When Ca4BiSe2I (space group I4/mmm) is calculated with PET-OMat-S (machine-learned potential), the compression modulus is 36 GPa.